At the SevenNet-0 (machine-learned potential) level, FeCo2Si [P4/mmm] (remark: doubtful: it relaxed to a cell whose proportions differ from the given one's by over 8%) shows a volume of 10.8 Å^3/atom. At the PBEsol+U level, NdCu2BiO2Se2 [P4mm] shows a volume of 16.8 Å^3/atom. At the PET-OMat-S (machine-learned potential) level, Mo3Pt5 [Pmm2] shows a volume of 15.5 Å^3/atom. At the r²SCAN level, ordered Ga0.2Al0.8P0.4As0.6 [R3m] shows a volume of 21.9 Å^3/atom. According to PET-OMat-S (machine-learned potential), V2Mn3Al [P4/mmm] has a volume of 12.2 Å^3/atom. According to GGA-PBEsol, La3FeO6 [Cmc21] (ferromagnetic order) has a volume of 15.4 Å^3/atom. According to HSE, Ga4Al3In3P4Sb6 [Cm] has a volume of 26.9 Å^3/atom. At the GGA-PBEsol level, Ba2SrI6 [P-62m] shows a volume of 38.5 Å^3/atom.